Relaxed structures from a DFT study of a Si vacancy near the interface of HfO2/SiO2 on Si(110)

They can include metastable forms and reference structures, such as a clean host or a free molecule. Learned potentials proposed many of the starting structures, and made any amorphous part.

A periodic cell (H4Hf34O130Si121), relaxed in r2SCAN:
289
Lattice="10.8885 0 0 0 11.549 0 -0.6497 0.8591 35.8661" pbc="T T T"
Si 2.431 5.72 0.17
Si 6.711 7.865 0.199
Si 2.527 9.74 0.184
Si 8.023 5.866 0.271
Si 1.217 7.753 0.306
Si 7.972 9.894 0.259
Si 0.864 11.402 0.328
Si 2.432 1.883 0.448
Si 6.604 0.246 0.531
Si 1.103 3.817 0.514
Si 6.848 3.777 0.472
Si 8.323 1.842 0.794
O 10.767 10.864 1.622
Si 9.539 9.778 2.037
Si 3.95 5.936 2.068
Si 5.284 7.919 2.122
Si 3.823 9.82 2.178
Si 3.851 2.107 2.332
Si 5.318 3.998 2.282
Si 9.323 5.878 2.262
Si 10.755 7.766 2.255
Si 5.189 0.182 2.358
Si 10.726 3.986 2.461
Si 9.728 1.901 2.752
Si 0.863 0.531 4.043
Si 2.326 10.024 4.033
Si 2.618 6.082 4.099
Si 6.675 7.986 4.053
Si 8.139 9.905 4.056
Si 6.664 0.207 4.202
Si 2.492 2.229 4.242
Si 6.644 4.075 4.221
Si 7.977 6.014 4.174
Si 1.178 7.967 4.176
Si 8.008 2.145 4.321
Si 1.234 4.202 4.3
Si 5.25 8.031 5.972
Si 3.801 9.941 5.984
Si 5.262 0.239 6.095
Si 10.671 0.29 6.11
Si 3.909 2.173 6.122
Si 5.266 4.104 6.119
Si 9.331 6.042 6.109
Si 3.947 6.064 6.056
Si 10.719 7.949 6.113
Si 9.353 9.88 6.091
Si 10.708 4.128 6.2
Si 9.319 2.202 6.262
Si 1.207 0.258 7.971
Si 6.594 0.259 8.04
Si 2.559 2.187 8.047
Si 2.583 6.037 8.03
Si 7.937 6.064 8
Si 1.208 7.96 8.026
Si 6.553 7.989 7.954
Si 2.558 9.885 8.005
Si 7.955 9.877 8.014
Si 1.205 4.12 8.112
Si 6.595 4.121 8.06
Si 7.945 2.201 8.151
Si 10.674 0.238 9.824
Si 9.373 6.061 9.873
Si -0.161 7.973 9.938
Si 5.226 7.951 9.911
Si 9.327 9.873 9.937
Si 5.241 0.257 9.963
Si 3.868 2.194 10.007
Si 9.381 2.18 10.025
Si 5.276 4.091 10.004
Si 10.703 4.138 10.041
Si 3.892 5.998 10.017
Si 3.879 9.883 9.991
Si 6.678 7.929 11.749
Si 1.095 11.784 11.722
Si 2.34 2.222 11.835
Si 6.83 4.071 11.804
Si 8.067 6.047 11.784
Si 6.643 11.818 11.846
Si 1.215 7.922 11.854
Si 2.497 9.896 11.941
Si 8.013 9.872 11.915
Si 8.088 2.105 11.991
Si 2.521 5.998 11.976
Si 1.001 4.128 12.109
Si 5.345 4.141 13.528
Si 5.125 0.478 13.606
Si 3.801 2.384 13.592
Si 5.359 8.046 13.655
Si 4.072 9.961 13.731
Si -0.147 11.749 13.687
Si 4.04 6.049 13.798
Si 9.26 6.039 13.796
Si -0.096 7.825 13.768
Si 9.468 9.728 13.823
Si 9.206 1.932 14.118
Si 10.425 4.032 14.151
O 1.222 11.877 14.66
H 5.845 0.738 14.857
H 8.266 6.265 14.884
O 6.34 8.367 14.936
O 3.252 2.824 15.123
O 5.602 3.991 15.201
O 0.822 7.837 15.17
O 3.478 5.518 15.294
O 8.736 9.373 15.27
O 8.232 1.497 15.407
O 3.829 9.726 15.36
O 0.246 4.258 15.656
Si 4.075 4.07 15.846
Si 7.257 9.25 15.923
O 6.823 10.808 16.116
Si 1.237 11.557 16.234
O 0.406 10.176 16.387
Si 7.604 0.599 16.629
Si 0.9 8.643 16.56
Si 3.425 9.925 16.891
O 2.68 11.369 16.928
O 0.494 1.176 17.006
Si -0.125 4.518 17.198
O 2.394 8.696 17.187
O 7.176 8.494 17.336
O 4.021 3.947 17.438
O 9.408 5.402 17.361
O 6.523 1.43 17.53
O 8.78 11.662 17.64
O -0.075 8.032 17.668
O 10.42 3.187 18.046
O 1.072 5.266 18
O 4.51 9.926 18.095
Si 0.476 1.941 18.405
O 7.049 5.888 18.638
Si 8.64 5.761 18.715
O 1.936 2.319 19.017
Si 6.511 1.81 19.113
O 8.977 7.337 19.172
Hf 6.849 7.939 19.169
Si 10.476 8.014 19.227
O 7.308 3.174 19.348
Hf 3.646 3.716 19.356
Hf 9.121 11.146 19.496
O -0.108 1.019 19.644
Si 1.256 5.56 19.607
O 4.772 7.907 19.665
Si 4.217 9.482 19.651
O 5.002 2.06 19.755
O 2.842 5.586 19.857
O 7.71 9.633 19.861
O 7.26 0.621 19.975
O 0.593 7.004 19.981
O 10.377 9.452 19.965
O 8.994 4.993 20.1
O 2.723 9.791 20.134
O 0.58 4.385 20.483
O 5.023 4.773 20.51
Hf 6.999 4.55 20.74
O 5.221 10.134 20.737
O 6.701 6.717 21.015
Hf 1.614 1.461 21.083
O 2.996 2.954 21.152
Hf 4.489 6.632 21.419
O 9.035 11.295 21.54
Hf 6.911 10.757 21.593
O 3.182 12.023 21.789
Hf 10.101 4.666 21.933
Hf 4.594 2.096 21.989
O 3.09 7.957 22.029
O 0.725 11.188 22.001
O 6.396 3.053 22.068
O 9.556 7.433 22.096
Hf 2.496 9.989 22.149
Hf 9.999 9.423 22.225
O 8.08 5.022 22.549
O 7.79 9.196 22.563
O 5.674 12.001 22.639
O 9.459 2.868 22.685
O 1.026 2.143 22.849
O 3.408 5.567 22.809
Hf 7.737 7.126 22.814
O 0.53 5.542 23.007
O 0.95 8.775 22.958
O 5.607 7.393 23.11
Hf 10.142 0.866 23.247
Hf 1.789 6.973 23.468
O 3.765 2.873 23.737
Hf 7.591 2.912 23.757
O 3.808 10.014 23.762
O 8.254 0.985 23.929
O 9.77 10.46 23.896
O 5.989 4.68 24.447
Hf 4.021 4.815 24.543
Hf 4.886 8.48 24.631
O 6.318 10.105 24.644
Hf 5.015 11.667 24.594
O 6.062 1.881 24.811
Hf 1.921 2.261 24.763
O 8.336 6.78 24.771
O 3.336 7.114 24.849
O 0.204 1.102 25.029
O 3.169 0.75 25.279
O 2.082 4.245 25.28
O 0.68 6.786 25.383
Hf 8.31 10.513 25.447
O 7.976 3.523 25.655
Hf 7.16 5.447 26.015
O 5.862 7.066 26.012
Hf 9.81 7.358 26.144
O 9.818 9.257 26.072
O 8.881 12.006 26.528
O 4.515 9.216 26.616
O 3.893 5.381 26.661
O 5.336 11.787 26.658
Hf 6.482 2.336 26.76
Hf 1.745 5.633 26.818
O 1.613 2.01 26.908
O 7.402 9.738 27.08
Hf -0.086 12.028 27.077
O 4.433 2.529 27.219
O 8.591 6.125 27.333
Hf 3.284 0.762 27.424
O 6.233 4.277 27.402
O 1.757 10.807 27.384
Hf 4.455 7.304 27.473
O 0.149 4.618 27.582
O 2.447 7.509 27.612
Hf 5.756 10.15 27.924
O -0.119 7.379 28.006
Hf 1.124 9.011 28.264
Hf 4.413 4.144 28.449
O -0.41 1.712 28.52
O 2.473 4.509 28.486
O 6.882 1.719 28.566
O -0.456 10.443 28.557
Hf 1.056 3 28.738
Hf 9.768 5.633 28.979
O 5.353 8.465 28.958
O 4.339 11.399 29.017
O 4.885 6.028 29.054
O 2.663 1.786 29.275
O 8.073 11.294 29.639
O 8.273 4.555 29.755
Si 9.519 10.617 29.893
Si 7.355 1.154 29.99
O 0.219 4.348 30.13
O 1.751 8.926 30.07
O 4.693 3.26 30.361
O 9.168 9.151 30.369
Hf 4.15 1.099 30.592
O 9.738 6.713 30.639
O 8.39 2.135 30.732
Hf 5.345 7.175 30.664
O 6.069 0.88 30.921
O -0.511 11.426 31.001
Si 8.199 3.702 31.12
O 7.214 7.481 31.053
Si 8.773 7.854 31.218
O 3.991 8.372 31.406
O 0.482 2.289 31.538
Si 2.394 8.452 31.493
Si 0.09 3.873 31.688
Si 5.203 3.996 31.773
O 4.84 5.547 31.754
O 6.809 3.859 31.927
O 1.806 6.998 31.902
O 9.438 4.061 32.131
O 3.383 11.69 32.118
Si -0.133 0.91 32.166
O 1.955 9.491 32.643
O 1.165 4.589 32.654
O 8.994 8.254 32.77
O 4.44 3.055 32.884
O 9.524 1.245 33.144
Si 2.351 10.978 33.133
O 0.99 11.849 33.145
Si 1.324 6.131 33.168
O -0.155 6.537 33.648
Si 9.59 7.573 34.085
Si 4.386 2.888 34.514
O 2.317 6.315 34.454
Si 9.268 1.024 34.724
O 2.81 10.85 34.691
H 5.193 8.69 34.85
O 8.43 6.764 34.871
O 8.293 11.259 34.863
O 5.185 1.551 34.982
O 2.829 2.763 34.995
O -0.622 8.718 35.009
O 5.174 4.19 35.099
O 8.529 2.378 35.266
H -0.531 4.596 35.267

A periodic cell (H4Hf34O130Si121, charge -1, net moment 1 μB), relaxed in r2SCAN:
289
Lattice="10.8885 0 0 0 11.549 0 -0.6497 0.8591 35.8661" pbc="T T T"
O 0.006 0.145 0.008
Si 2.374 5.823 0.208
Si 6.696 7.907 0.226
Si 8.028 5.95 0.272
Si 1.176 7.897 0.344
Si 2.599 9.818 0.326
Si 7.872 9.975 0.328
Si 6.809 3.898 0.385
Si 6.514 0.334 0.547
Si 2.595 2.092 0.474
Si 1.088 3.886 0.539
Si 8.162 1.979 0.712
Si 1.34 0.144 0.976
Si 3.912 5.945 2.083
Si 5.322 7.857 2.166
Si 3.929 9.742 2.248
Si 9.255 9.799 2.249
Si 3.961 2.195 2.347
Si 5.363 4.073 2.256
Si 9.33 5.926 2.258
Si 10.684 7.902 2.272
Si 5.162 0.186 2.393
Si 10.624 3.944 2.431
Si 9.571 1.848 2.574
Si 1.018 0.282 3.543
Si 2.461 2.119 4.135
Si 2.549 5.994 4.09
Si 6.6 7.857 4.144
Si 2.443 9.898 4.077
Si 6.615 0.184 4.231
Si 7.965 2.116 4.235
Si 1.183 4.087 4.245
Si 6.642 4.061 4.212
Si 7.998 5.972 4.193
Si 1.173 7.918 4.168
Si 7.945 9.789 4.176
Si 10.719 0.2 5.789
Si 5.202 7.902 6.035
Si 3.831 9.834 6.031
Si 5.219 0.186 6.107
Si 3.843 2.099 6.063
Si 9.342 2.103 6.134
Si 5.213 4.034 6.078
Si 3.869 5.971 6.064
Si 9.349 5.977 6.111
Si 10.709 7.899 6.101
Si 9.346 9.832 6.066
Si 10.698 4.047 6.168
Si 1.156 0.186 7.801
Si 6.585 0.198 8.022
Si 2.52 2.107 8.003
Si 6.588 4.03 8
Si 2.534 5.959 8.034
Si 7.933 5.978 7.986
Si 1.189 7.903 8.019
Si 6.563 7.903 7.959
Si 2.533 9.831 7.997
Si 7.948 9.817 7.992
Si 7.969 2.115 8.058
Si 1.173 4.038 8.095
Si 10.668 11.726 9.723
Si 9.359 5.989 9.863
Si 5.213 7.89 9.9
Si 10.702 7.912 9.923
Si 9.311 9.82 9.915
Si 5.232 11.748 9.946
Si 3.845 2.124 9.963
Si 9.364 2.109 9.969
Si 5.268 4.015 9.955
Si 10.682 4.065 10.025
Si 3.884 5.93 9.991
Si 3.863 9.829 9.973
Si 6.665 7.877 11.74
Si 1.077 11.729 11.652
Si 2.332 2.162 11.806
Si 6.809 4.009 11.77
Si 8.047 5.988 11.768
Si 1.2 7.863 11.836
Si 6.623 11.766 11.835
Si 8.075 2.048 11.948
Si 2.477 9.842 11.918
Si 7.998 9.825 11.893
Si 2.514 5.94 11.956
Si 0.993 4.067 12.087
Si 5.332 4.081 13.504
Si 5.106 0.422 13.595
Si 3.784 2.329 13.575
Si 5.352 8.002 13.647
Si -0.161 11.711 13.633
Si 4.047 9.907 13.708
Si 4.036 5.997 13.778
Si 9.247 5.993 13.777
Si -0.111 7.785 13.751
Si 9.454 9.691 13.794
Si 9.195 1.894 14.077
Si 10.417 3.99 14.128
O 1.202 11.859 14.62
H 5.811 0.662 14.858
H 8.262 6.213 14.877
O 6.319 8.348 14.94
O 3.24 2.772 15.114
O 5.595 3.933 15.182
O 0.793 7.817 15.168
O 3.475 5.469 15.281
O 8.725 9.355 15.254
O 3.804 9.668 15.343
O 8.229 1.462 15.384
O 0.223 4.226 15.648
Si 4.07 4.019 15.824
Si 7.25 9.23 15.912
O 6.822 10.786 16.139
Si 1.231 11.551 16.194
O 0.393 10.176 16.37
Si 0.874 8.64 16.545
Si 7.607 0.585 16.618
Si 3.406 9.902 16.867
O 2.678 11.354 16.883
O 0.514 1.176 16.987
Si -0.137 4.501 17.186
O 2.363 8.689 17.19
O 7.177 8.474 17.332
O 4.022 3.912 17.423
O 9.398 5.388 17.367
O 6.536 1.431 17.526
O 8.787 11.664 17.638
O -0.104 8.044 17.662
O 10.421 3.173 18.049
O 1.058 5.257 17.987
O 4.489 9.912 18.078
Si 0.489 1.931 18.39
Si 8.639 5.758 18.721
O 7.048 5.886 18.654
O 1.943 2.323 19.014
Si 6.52 1.818 19.106
O 8.975 7.335 19.182
Hf 6.854 7.945 19.166
Si 10.472 8.017 19.225
O 7.308 3.186 19.349
Hf 3.654 3.719 19.343
Hf 9.129 11.152 19.491
O -0.089 1.009 19.632
Si 1.254 5.557 19.59
Si 4.214 9.493 19.641
O 4.778 7.92 19.677
O 5.012 2.066 19.756
O 2.841 5.583 19.832
O 7.712 9.641 19.854
O 7.272 0.634 19.972
O 0.594 7.003 19.967
O 10.377 9.454 19.97
O 8.997 4.996 20.108
O 2.724 9.802 20.138
O 0.582 4.391 20.485
O 5.023 4.785 20.515
Hf 7 4.56 20.745
O 5.223 10.164 20.714
O 6.704 6.724 21.026
Hf 1.617 1.477 21.083
O 3.003 2.966 21.148
Hf 4.501 6.648 21.428
O 9.038 11.307 21.54
Hf 6.912 10.771 21.583
O 3.186 12.038 21.786
Hf 10.109 4.682 21.937
Hf 4.599 2.112 21.989
O 3.096 7.973 22.032
O 0.728 11.204 22.007
O 6.402 3.068 22.078
O 9.561 7.447 22.101
Hf 9.999 9.44 22.228
Hf 2.502 10.005 22.151
O 8.088 5.036 22.559
O 7.788 9.209 22.553
O 5.681 12.017 22.642
O 9.471 2.884 22.69
O 3.417 5.586 22.819
Hf 7.743 7.14 22.822
O 1.038 2.155 22.857
O 0.54 5.56 23.01
O 0.954 8.793 22.96
O 5.613 7.42 23.115
Hf 10.154 0.882 23.258
Hf 1.797 6.995 23.475
O 3.775 2.89 23.74
Hf 7.602 2.935 23.766
O 3.818 10.04 23.762
O 8.27 1.01 23.946
O 9.768 10.475 23.9
O 5.999 4.711 24.456
Hf 4.03 4.834 24.551
Hf 4.899 8.51 24.639
Hf 5.023 11.695 24.607
O 6.331 10.135 24.655
O 6.076 1.904 24.82
Hf 1.931 2.281 24.776
O 8.351 6.812 24.781
O 3.343 7.149 24.853
O 0.215 1.119 25.04
O 3.18 0.775 25.296
O 2.093 4.269 25.291
O 0.686 6.815 25.391
Hf 8.319 10.552 25.466
O 7.989 3.553 25.659
Hf 7.175 5.48 26.025
O 5.875 7.101 26.018
O 9.824 9.297 26.095
Hf 9.823 7.396 26.165
O 8.892 12.047 26.545
O 4.529 9.26 26.62
O 3.903 5.422 26.66
O 5.345 11.825 26.672
Hf 6.493 2.362 26.774
Hf 1.759 5.671 26.828
O 1.621 2.04 26.922
O 7.406 9.785 27.097
Hf -0.076 12.067 27.105
O 4.443 2.565 27.224
O 8.606 6.156 27.345
O 6.251 4.306 27.406
O 1.769 10.841 27.408
Hf 3.293 0.799 27.453
Hf 4.463 7.349 27.478
O 0.166 4.661 27.598
O 2.454 7.549 27.629
Hf 5.761 10.198 27.946
O -0.109 7.424 28.023
Hf 1.131 9.055 28.307
Hf 4.429 4.188 28.447
O -0.405 1.764 28.533
O 2.487 4.549 28.491
O 6.898 1.746 28.578
O -0.435 10.51 28.599
Hf 1.067 3.043 28.756
Hf 9.784 5.663 29.004
O 4.909 6.071 29.046
O 5.354 8.508 28.962
O 4.346 11.448 29.043
O 2.662 1.822 29.3
O 8.071 11.324 29.668
O 8.294 4.575 29.752
Si 9.527 10.666 29.935
Si 7.355 1.188 30.013
O 1.766 8.982 30.108
O 0.229 4.357 30.16
O 4.718 3.302 30.331
O 9.194 9.176 30.349
Hf 4.143 1.147 30.643
O 9.747 6.746 30.654
Hf 5.356 7.217 30.669
O 8.387 2.168 30.76
O 6.064 0.919 30.937
O 7.229 7.52 31.04
Si 8.21 3.741 31.132
O -0.543 11.475 31.067
Si 8.786 7.898 31.226
O 4.017 8.424 31.41
Si 2.42 8.504 31.534
O 0.46 2.316 31.634
Si 0.093 3.905 31.734
Si 5.212 4.042 31.748
O 4.829 5.588 31.732
O 6.813 3.926 31.912
O 1.834 7.046 31.921
O 9.434 4.111 32.147
O 3.371 11.743 32.166
Si -0.155 0.932 32.265
O 1.162 4.657 32.674
O 2.007 9.529 32.699
O 4.447 3.068 32.819
O 8.989 8.331 32.765
Si 1.317 6.2 33.195
Si 2.357 11.024 33.213
O 0.977 11.851 33.203
O 9.513 1.247 33.251
O -0.168 6.621 33.626
Si 9.601 7.672 34.093
Si 4.382 3.001 34.466
O 2.281 6.411 34.492
Si 9.054 1.112 34.792
O 2.81 10.916 34.767
O 2.826 2.983 34.916
O 8.456 6.86 34.884
H 5.121 8.711 34.916
O 8.157 11.304 34.895
O 5.09 1.642 34.992
O 5.166 4.336 34.968
O -0.595 8.835 34.976
O 8.254 2.483 35.118
H -0.464 4.585 35.228

A periodic cell (H4Hf34O130Si121, charge -1, net moment 1 μB), relaxed in r2SCAN:
289
Lattice="10.8885 0 0 0 11.549 0 -0.6497 0.8591 35.8661" pbc="T T T"
Si 2.383 5.821 0.182
Si 7.998 5.948 0.225
Si 6.664 7.906 0.186
Si 6.735 3.921 0.313
Si 7.867 9.953 0.274
Si 2.588 2.065 0.42
Si 1.166 7.898 0.351
Si 6.486 0.311 0.515
Si 1.098 3.867 0.485
Si 2.251 10.031 0.503
Si 8.063 2.024 0.582
Si 0.191 11.437 1.58
Si 3.916 5.919 2.064
Si 5.278 7.872 2.118
Si 9.406 9.786 2.117
Si 5.349 4.035 2.228
Si 9.327 5.856 2.215
Si 3.853 9.759 2.221
Si 9.585 1.844 2.313
Si 3.947 2.135 2.311
Si 10.687 7.789 2.263
Si 5.165 0.145 2.38
Si 10.662 3.913 2.374
Si 1.194 0.1 3.878
Si 8.076 2.019 4.14
Si 6.711 3.976 4.146
Si 2.577 5.922 4.076
Si 8.006 5.928 4.148
Si 6.653 7.86 4.062
Si 8.059 9.779 4.084
Si 6.672 0.131 4.182
Si 2.516 2.057 4.161
Si 1.207 4.009 4.219
Si 1.189 7.833 4.167
Si 2.556 9.752 4.175
Si 10.764 0.141 5.898
Si 5.306 3.976 6.046
Si 3.949 5.915 6.023
Si 5.309 7.845 6.013
Si 9.383 9.773 6.046
Si 3.926 2.061 6.058
Si 9.39 2.058 6.096
Si 10.732 4.007 6.145
Si 9.369 5.931 6.077
Si 10.745 7.841 6.102
Si 3.945 9.755 6.083
Si 5.297 11.688 6.085
Si 1.228 11.691 7.856
Si 2.584 2.074 7.992
Si 8.024 2.074 8.035
Si 6.647 3.989 7.99
Si 2.606 5.914 8.004
Si 7.997 5.928 7.984
Si 6.629 7.845 7.96
Si 1.244 7.852 8.011
Si 2.596 9.777 8.015
Si 7.999 9.768 7.982
Si 6.643 11.704 8.01
Si 1.227 4.001 8.069
Si -0.164 11.687 9.752
Si 5.322 3.98 9.946
Si 9.422 5.948 9.857
Si 5.265 7.849 9.896
Si -0.122 7.87 9.924
Si 9.37 9.777 9.906
Si 5.281 11.712 9.931
Si 3.897 2.092 9.96
Si 9.422 2.076 9.953
Si -0.141 4.029 10.015
Si 3.933 5.891 9.98
Si 3.917 9.788 9.99
Si 6.715 7.843 11.738
Si 1.129 11.7 11.676
Si 2.387 2.132 11.811
Si 6.859 3.979 11.765
Si 8.1 5.956 11.757
Si 1.25 7.832 11.849
Si 6.679 11.735 11.813
Si 8.128 2.02 11.934
Si 2.528 9.81 11.936
Si 8.051 9.79 11.883
Si 2.567 5.907 11.952
Si 1.044 4.036 12.088
Si 5.388 4.054 13.509
Si 5.167 0.395 13.576
Si 3.841 2.301 13.577
Si 5.404 7.977 13.65
Si -0.122 11.692 13.646
Si 4.102 9.885 13.719
Si 4.091 5.968 13.774
Si 9.29 5.971 13.77
Si -0.07 7.765 13.763
Si 9.495 9.671 13.799
Si 9.232 1.875 14.08
Si 10.455 3.97 14.131
O 1.235 11.85 14.637
H 5.895 0.638 14.825
H 8.297 6.185 14.864
O 6.371 8.333 14.939
O 3.294 2.743 15.115
O 5.643 3.911 15.188
O 0.821 7.801 15.187
O 3.52 5.441 15.272
O 8.761 9.35 15.259
O 8.261 1.454 15.386
O 3.875 9.669 15.359
O 0.239 4.219 15.659
Si 4.115 3.996 15.828
Si 7.286 9.225 15.919
O 6.857 10.782 16.149
Si 1.262 11.543 16.211
O 0.426 10.166 16.382
Si 7.634 0.587 16.627
Si 0.91 8.631 16.561
Si 3.448 9.899 16.876
O 2.713 11.347 16.889
O 0.545 1.167 17.003
Si -0.135 4.496 17.195
O 2.406 8.682 17.187
O 7.2 8.476 17.34
O 4.054 3.901 17.427
O 9.399 5.384 17.372
O 6.56 1.436 17.532
O 8.812 11.67 17.65
O -0.06 8.04 17.687
O 10.425 3.163 18.049
O 1.053 5.254 18.002
O 4.52 9.917 18.096
Si 0.505 1.933 18.401
Si 8.647 5.768 18.727
O 7.055 5.898 18.668
O 1.954 2.339 19.025
Si 6.53 1.829 19.113
O 8.987 7.346 19.18
Hf 6.862 7.959 19.178
Si 10.488 8.018 19.244
O 7.314 3.199 19.358
Hf 3.671 3.728 19.35
Hf 9.141 11.158 19.506
O -0.075 1.016 19.646
Si 1.254 5.547 19.606
O 4.786 7.932 19.695
Si 4.227 9.506 19.659
O 5.023 2.076 19.766
O 2.841 5.58 19.835
O 7.721 9.65 19.871
O 7.281 0.644 19.98
O 0.591 6.991 19.994
O 10.39 9.459 19.982
O 9.006 5.011 20.117
O 2.735 9.822 20.145
O 0.585 4.38 20.503
O 5.03 4.809 20.526
O 5.231 10.176 20.735
Hf 7.005 4.578 20.753
O 6.711 6.745 21.039
Hf 1.621 1.506 21.101
O 3.016 2.987 21.159
Hf 4.51 6.671 21.453
O 9.046 11.326 21.548
Hf 6.915 10.797 21.602
O 3.188 12.06 21.797
Hf 4.601 2.132 22.015
Hf 10.111 4.701 21.951
O 3.098 7.994 22.039
O 0.734 11.229 22.019
O 6.405 3.085 22.087
O 9.561 7.473 22.11
Hf 10.004 9.464 22.241
Hf 2.509 10.029 22.161
O 8.089 5.056 22.568
O 7.794 9.239 22.579
O 9.475 2.906 22.706
O 5.674 12.031 22.661
O 3.417 5.609 22.838
Hf 7.745 7.167 22.831
O 1.046 2.175 22.882
O 0.541 5.584 23.02
O 0.959 8.818 22.968
O 5.615 7.455 23.132
Hf 10.161 0.905 23.271
Hf 1.796 7.022 23.485
O 3.766 2.909 23.765
Hf 7.604 2.953 23.774
O 3.811 10.062 23.782
O 8.266 1.027 23.945
O 9.777 10.507 23.908
O 5.984 4.742 24.462
Hf 4.017 4.862 24.577
Hf 5.013 11.716 24.636
Hf 4.897 8.536 24.668
O 6.321 10.162 24.665
O 6.065 1.926 24.82
Hf 1.932 2.302 24.809
O 8.349 6.834 24.784
O 3.336 7.184 24.866
O 0.205 1.145 25.061
O 3.17 0.782 25.333
O 2.088 4.292 25.324
O 0.691 6.848 25.399
Hf 8.305 10.576 25.458
O 7.973 3.578 25.667
Hf 7.166 5.513 26.023
O 5.864 7.13 26.037
O 9.802 9.318 26.073
Hf 9.823 7.425 26.168
O 8.864 12.068 26.553
O 3.883 5.478 26.683
O 4.545 9.303 26.662
O 5.358 11.86 26.709
Hf 6.462 2.401 26.773
O 1.61 2.052 26.945
Hf 1.749 5.719 26.855
O 7.398 9.787 27.083
Hf -0.099 12.079 27.112
O 4.401 2.601 27.208
O 8.595 6.192 27.346
O 6.219 4.349 27.39
Hf 3.289 0.819 27.497
Hf 4.468 7.399 27.516
O 1.74 10.864 27.478
O 0.152 4.694 27.596
O 2.456 7.603 27.7
O -0.102 7.454 28.026
Hf 5.803 10.24 28.002
Hf 4.411 4.219 28.444
Hf 1.121 9.092 28.387
O -0.433 1.783 28.529
O 2.467 4.566 28.502
O 6.793 1.872 28.617
O 10.355 10.485 28.568
Hf 1.044 3.062 28.757
Hf 9.767 5.694 28.996
O 5.395 8.534 28.998
O 4.893 6.096 29.07
O 4.33 11.484 29.093
O 2.625 1.836 29.334
O 7.893 11.352 29.538
O 8.277 4.605 29.74
Si 9.348 10.666 29.84
Si 7.257 1.237 30.011
O 0.201 4.391 30.148
O 1.706 9.095 30.22
O 4.676 3.324 30.318
O 8.942 9.205 30.294
O 9.728 6.816 30.621
Hf 4.075 1.18 30.719
O 8.332 2.185 30.738
Hf 5.323 7.221 30.707
O 6.006 0.957 30.984
O 10.12 11.523 30.957
Si 8.174 3.764 31.112
O 7.188 7.442 31.159
Si 8.728 7.916 31.227
O 3.995 8.457 31.412
O 0.392 2.321 31.58
Si 2.408 8.569 31.615
Si 0.056 3.918 31.713
Si 5.171 4.056 31.731
O 4.754 5.592 31.754
O 6.775 3.964 31.884
O 1.8 7.102 31.938
O 9.399 4.132 32.128
Si -0.304 0.943 32.153
O 3.273 11.836 32.285
O 1.137 4.669 32.643
O 9.04 8.387 32.736
O 4.426 3.025 32.77
O 2.114 9.534 32.873
O 0.78 11.736 33.027
O 9.402 1.301 33.163
Si 1.297 6.208 33.183
Si 2.221 11.1 33.3
O -0.189 6.614 33.633
Si 9.585 7.685 34.074
Si 4.351 2.977 34.418
O 2.28 6.398 34.468
Si 8.948 1.152 34.7
O 8.4 6.879 34.816
O 8.088 11.314 34.807
O 2.793 2.997 34.859
O 5.108 4.338 34.893
H 5.108 8.697 34.862
O 2.42 11.209 34.913
O 5.032 1.616 34.971
O 8.093 2.508 34.968
O -0.626 8.82 34.998
H -0.474 4.575 35.189
O 10.15 1.106 35.787
